DFT results

Within r2SCAN meta-GGA, barium-doped ZrO2 in the polar Pca2_1 phase, Ba on 3.12% of cation sites with compensating V_O on 1.56% of O sites (Zr31BaO63 SQS (one configuration), (111) film strained biaxially by +2%, collective polarization reversal, anions crossing the cation planes, Pbcm-mediated) (remark: not checked against measurements) is found to have an energy barrier for polarization reversal of 149.3 meV per formula unit, an energy of the polarization-reversed state with respect to the starting state, for a fixed dopant arrangement of 1.4 meV per formula unit and a switched charge density along c divided by two (Ps) of 69.9 μC cm⁻².
An Y vacancy defect in cubic yttria in #206 (charge -2, spin 1/2, on the Y site with 6 O at a mean 2.28 Å, about C1 symmetry, nucleus: Y with 6 O at 2.20 to 2.37 Å, 2.29 Å from the atom with the most spin) was studied in HSE06 hybrid DFT (remark: this charge is never the stable one; the isotropic part lacks core polarization), where its smallest-magnitude principal value of the ⁸⁹Y hyperfine tensor equals 7.26 MHz, its yttrium-89 principal hyperfine coupling of intermediate magnitude equals 7.59 MHz and its largest-magnitude principal component of A(⁸⁹Y) equals 7.89 MHz.
Within transition-state theory on optB88-vdW//r2SCAN+rVV10, the reaction N-H* + Hf(NMe2)4 → N-Hf(NMe2)3* + HNMe2 (Hf(NMe2)4 = tetrakis(dimethylamido)hafnium) at a full inhibitor layer of methanesulfonic acid (bound by MeSO3H + NH2* → CH3SO3* + NH3; 3.4 per nm²) on amorphous Si3N4 with 4.3 NH2 and 4.3 NH per 100 Å² of surface (A = 1.16 nm², P = 10 Pa) (remark: not checked against measurements; its edge-sharing tetrahedra may be unusually reactive; one patch of a glass that a learned potential made; the slab has a lower form; with estimated vibrations) is found to have an activation energy for reaction out of the adsorbed state from the Arrhenius equation at 250 °C of 2.25 eV, a log10[k(250 °C)/s⁻¹] for the adsorbed precursor state reacting of -8.6 and a lg of the reactive collision probability at the surface at 250 °C of -23.8.
Within r2SCAN+rVV10, a top Al atom (originally bonded to 3 O) carrying 2 OCH3 (the surface has 2 H on its O atoms) on Al2O3(0001) (α phase, bare surface) (A = 1.37 nm² per surface cell) is found to have a Bader partial charge on the aluminum atom of 2.58 e, a Σq_Bader over the ligands of -1.73 e, an outward relaxation of the Al atom of 0.95 angstrom, a shortest surface bond of the Al atom of 1.77 angstrom and a number of surface bonds retained by the Al atom of 3.
An ordered monolayer of the phosphonic acid C8H19O3P (R-PO(OH)2 → RPO3H* + H*, R = octyl, H* on a surface anion) on bare monoclinic HfO2(-111) was studied in BEEF-vdW on rev-vdW-DF2 geometries (remark: this kind of calculation missed its lab check; at one density or more, a proton has passed between the heads, so the equation gives their average form; at one density or more, protons moved, so the layer isn't quite the equation's product), where its most favorable packing density by energy per molecule (2.29 or 4.58) equals 2.29 molecules/nm².
Within rev-vdW-DF2, MoO2(HBr)(NH2)* dissociation to MoO2(NH2)* + HBr* on β-Mo2N(001) (Mo/N termination) (remark: this method missed its lab check; only an estimate, as no saddle converged; further bonds break past the saddle) is found to have an Ea from the adsorbed reactant of 0.17 eV.
Within ωB97M-V//ωB97X-D3(BJ), the gas-phase ion-pair formation e⁻ + MoOF2 → MoOF⁺ + F⁻ + e⁻ (remark: not checked against measurements) is found to have a thermochemical threshold at 0 K of 10.64 eV.
Substitutional In in Ir (iridium) was studied in DFT (PBEsol) (remark: this method missed its lab check), where its isotropic elastic dipole (positive for lattice expansion) equals 10.9 eV.
the gas-phase DEA pathway from Sn(SH)2 to the fragment anion SH⁻ and its neutral counterpart Sn(SH) was studied in r2SCAN-D4//ωB97X-D3(BJ) (remark: not checked against measurements), where its thermochemical threshold at 0 K equals 0.88 eV.
Within r2SCAN meta-GGA, fcc Ir(111) surface covered by a thin Ta layer quenched from the melt (layer coverage 26 nm⁻², mean over 2 configurations, surface supercell area 102 Å²) (remark: a learned potential made the layer) is found to have a mean interatomic distance of bonded Ir–Ta pairs linking added atoms and substrate of 2.85 angstrom.
Within optB86b-vdW on r2SCAN geometries, Si on Ta's site in TaN in P-6m2 (rich limits set by the pure elements or spontaneous vacancies, ignoring other compounds) (remark: not checked against measurements) is found to have a dissolution energy of Si from bulk Si (Ta-rich) of 3.94 eV and a dissolution energy of Si from bulk Si (N-rich) of 1.27 eV.
A substitutional Er impurity at the Si site in zinc-blende GeSi in #216 was studied in r2SCAN meta-GGA, where its nearest-neighbour distance dNN of Er (neighbour: Ge), charge +1 equals 2.67 angstrom, its Er off-site displacement, q = +1 equals 1.02 angstrom, its nearest-neighbour distance dNN of Er (neighbour: Ge), charge 0 equals 2.68 angstrom, its Er off-site displacement, q = 0 equals 0.96 angstrom, its nearest-neighbour distance dNN of Er (neighbour: Ge), charge -1 equals 2.72 angstrom and its Er off-site displacement, q = -1 equals 1.03 angstrom.
the elementary step CH3C(C)CH2* + * → CH3C(C)CH* + H* on Al3Ti(110) with Al termination was studied in harmonic transition-state theory on r2SCAN+rVV10//rev-vdW-DF2 (remark: the same calculation in rev-vdW-DF2 missed its lab check on barriers), where its log₁₀ of the forward rate constant kf (s⁻¹) at 200 °C equals 1.9, its log₁₀ of the forward rate constant kf (s⁻¹) at 300 °C equals 4.0, its log₁₀ of the forward rate constant kf (s⁻¹) at 400 °C equals 5.5 and its log10 of the reverse rate constant in s⁻¹ at 300 °C, per site at unit coverages equals 3.0.
lead-doped ZrO2 in the polar Pca2_1 phase, Pb on 6.25% of cation sites with compensating V_O on 3.12% of O sites (fully relaxed, one Zr30Pb2O62 special quasirandom structure (SQS), single-domain, x_1 along the long axis and x_3 along P, with P referenced to fluorite) was studied in HSE06 hybrid DFT (remark: not checked against measurements), where its stiffness tensor element c44 equals 82 GPa, its stiffness tensor element c55 equals 71 GPa and its stiffness tensor element c66 equals 98 GPa.
The etch step (*O)3Si(OH) + HF(g) → (*O)2SiF(OH) + *OH (HF breaking the Si-O back bond) on silylated a-SiO2 (OSiMe3: 2.1 nm⁻², OH: 2.1 nm⁻²) (four-coordinate Si site, Si-O = 1.60/1.61/1.62/1.65 Å in the initial state, 1.60 Å bond dissociates, 1.45 nm² periodic cell) was studied in transition-state theory on r2SCAN+rVV10 (remark: this method missed its lab check on barriers; one patch of a glass that a learned potential made; one site of one small amorphous model), where its base-10 logarithm of the reaction rate in s⁻¹ per unoccupied site, starting from the gaseous reactant at 1 Torr and 25 °C equals -13.9, its base-10 logarithm of the reaction rate in s⁻¹ per unoccupied site, starting from the gaseous reactant at 1 Torr and 250 °C equals -7.1, its base-10 logarithm of the reaction rate in s⁻¹ per unoccupied site, starting from the gaseous reactant at 1 Torr and 600 °C equals -3.5, its log10 of the forward rate constant (s⁻¹) at 25 °C, starting from the adsorbed reactant equals -11.0, its log10 of the forward rate constant (s⁻¹) at 250 °C, starting from the adsorbed reactant equals -1.0 and its log10 of the forward rate constant (s⁻¹) at 600 °C, starting from the adsorbed reactant equals 4.2.
monoclinic (P21/c) ZrO2 where Ga occupies 3.12% of the cation sites and F occupies 1.56% of the anion sites (zero pressure, one Zr31GaO63F SQS) was studied in r2SCAN+rVV10, where its ECN of Ga equals 5.4, its mean bond length around Ga equals 1.999 angstrom, its ECN of Zr equals 6.7, its mean bond length around Zr equals 2.140 angstrom, its ECN of O equals 3.4 and its mean bond length around O equals 2.135 angstrom.
the CHNH* fragmentation step giving CH* + NH* on a HfN(100) slab with an Hf/N mixed termination was studied in r2SCAN+rVV10//rev-vdW-DF2 (remark: not checked against measurements; the program warned about an electronic state), where its ΔE_rxn (species adsorbed separately) equals 0.79 eV.
The recoil ejection of As from the surface of clean GaAs(110) (outermost surface As, 3-fold coordinated to Ga, one run after a 7.916 eV kick straight out along the normal, lateral cell area 1.35 nm², 0 K) was studied in r2SCAN molecular dynamics, where its instantaneous Ek of As in the surface-normal direction at 152.2 fs equals 0.41 eV and its instantaneous Ek of As in the surface-normal direction at 206.05 fs equals 0.23 eV.
two H trapped at one O vacancy in amorphous In–Ga–Zn–O with an In:Ga:Zn cation ratio of 2:3:1 (mean value over the sites) was studied in HSE06 (relaxed in HSE06) (remark: a learned potential made the glass; not checked against measurements), where its smallest single-jump barrier from two H on metal atoms to one on a metal and one in an OH group in the 0 charge state equals 1.43 eV.
Within a collision-limit estimate on ωB97M-V//PBE0-D3(BJ), the gas-phase reaction [CuMe]2 → 2 CuMe (remark: not checked against measurements; unsure, as CCSD(T) disagrees) is found to have a log10 of the upper-bound first-order rate constant (s⁻¹) in the high-pressure limit at 200 °C of 4.4, a log10 of the upper-bound first-order rate constant (s⁻¹) in the high-pressure limit at 300 °C of 6.4 and a log10 of the upper-bound first-order rate constant (s⁻¹) in the high-pressure limit at 400 °C of 7.8.
the gas-phase reaction BHBr2 → BBr2 + H was studied in a collision-limit estimate on ωB97M(2)//PBE0-D3(BJ) with Lindemann falloff (remark: not checked against measurements), where its log k upper limit (base 10, k in s⁻¹) at 300 °C and 100 Pa N2 equals -26.8.
A substitutional vanadium impurity at the In site in ZnInGaO4 (indium gallium zinc oxide) in #160 (modeled as ordered, net charge +2 per defect, ignoring phonon scattering by free carriers, mean over all directions) was studied in PBEsol (partly with r2SCAN force constants) + T-matrix and Boltzmann transport (remark: the same calculation in r2SCAN missed its lab check on dopants that give free carriers; the defect's scattering is probably a little low; the change in the bonds probably reaches beyond the atoms calculated; the real, disordered material conducts heat much less well), where its lattice thermal conductivity at room temperature for a defect concentration of 1 × 10¹⁷ cm⁻³ equals 23.2 W/(m·K), its lattice thermal conductivity at room temperature for a defect concentration of 1 × 10¹⁸ cm⁻³ equals 23.1 W/(m·K), its phonon contribution to the thermal conductivity at room temperature with 1 × 10¹⁹ defects per cm³ equals 22.1 W/(m·K), its κ_latt(300 K) at a defect concentration of 1×10²⁰ cm⁻³ equals 17.2 W/(m·K) and its kL (300 K, defect conc. 1e21 cm⁻³) equals 9.10 W/(m·K).
Within HSE06 on r2SCAN geometries, an added K atom in a-SiCN:H (H content 21 at.%) (Fermi level in the centre of the gap) (remark: not checked against measurements; the glass is a bond-switching model; the guest binds to a flaw of the glass in some cells) is found to have a minimum-energy charge state q of 1 e.
Within r2SCAN ΔSCF on r2SCAN+rVV10 geometries, a surface W atom (bonded to H and 10 W, and to S of the adsorbate; 0.1 Å above the adsorbate-free surface's top heavy atom) beside reacted PhSH (split into C6H5S (on W) and H (on W)) on clean W(110) (θ = 0.88 nm⁻²) (remark: its lab check passed, but had no case like this; other products may be lower) is found to have a W 4f7/2 BE (vs. EF, one-point calibration to experiment) of 31.33 eV, a binding energy offset of the tungsten 4f7/2 photoemission peak from the substrate's own peak of -0.06 eV, an initial-state contribution to the W 4f7/2 core-level shift relative to the substrate peak of 0.10 eV and a final-state contribution to the W 4f7/2 core-level shift relative to the substrate peak of -0.16 eV.
MoO2Cl2 adsorbed on a full inhibitor layer of benzenethiol (bound by PhSH → C6H5* + S* + ½ H2; 2.0 per nm²), less one molecule per cell, on clean Mo(110) (slab cell with a surface area of 1.54 nm²) was studied in rev-vdW-DF2//r2SCAN+rVV10 (remark: not checked against measurements), where its molecular E_ads, negative for exothermic adsorption equals -4.73 eV.
A Zn atom (neighbours O at 1.96, 1.96, 1.98 and 2.08 Å; nearest metal In at 2.88 Å; 2.36 Å from the defect) at interstitial H (charge +1; as a hydroxyl; nearest metals Zn at 2.3 Å, Zn at 2.4 Å, In at 2.6 Å, In at 2.6 Å and In at 2.8 Å) in amorphous oxide with a metal composition of In:Ga:Zn = 3:1:2 was studied in LAK ΔSCF on r2SCAN geometries (remark: not checked against measurements; a learned potential made the glass; without the cell's charged background, about 0.2 eV higher per unit of positive charge), where its Zn 2p binding energy relative to the average for zinc in the defect-free film equals -0.22 eV.
Within r2SCAN+rVV10, a short-circuited TiN(111)/Al0.67Sc0.33N(0001)/TiN(111) capacitor with a wurtzite film and Ti-terminated electrodes (idealized single-domain stack with sharp interfaces, film of 8 cation planes with minority cations ordered in zigzag chains, its in-plane lattice imposed on TiN (NaCl prototype)) (remark: not checked against measurements) is found to have an avg. out-of-plane polar cation–anion offset (bulk) of 0.50 angstrom.
The reaction H2 → H* + H* on bare WC(0001), ending in W (slab cell with a surface area of 0.88 nm²) was studied in RPBE//r2SCAN+rVV10 (remark: not checked against measurements), where its annealed-surface reaction energy, separated reactants to adsorbed products equals -1.72 eV.
Within ωB97M(2)//PBE0-D3(BJ), the gas-phase reaction TaF4Br → TaF3Br + F is found to have a ΔH_diss(298 K) of the bond of 565.8 kJ mol⁻¹.
K3Au5In in #74 (r2SCAN-relaxed structure, a < c < b) was studied in LAK, where its specific Sharvin conductance, (111) plane equals 0.211 ×10¹⁵ S/m².
the water-solvated [MoO2(C6H7O7)(OH)] complex (distorted octahedral, singlet, ligand bound by 1 alcohol O and 2 carboxyl O, protonated at carboxyl O ×3; ligand, in any protonation state: citrate) was studied in B3LYP-D4/C-PCM with no outer waters, where its largest harmonic vibrational wave number ν̃ equals 3759 cm-1.
the gas-phase dissociative ionization e⁻ + SnCl4(NMe3) → SnCl3(NMe3)⁺ + Cl + 2 e⁻ was studied in B2GP-PLYP-D3(BJ)//ωB97X-D3(BJ) (remark: not checked against measurements), where its thermochemical threshold at 0 K equals 9.78 eV.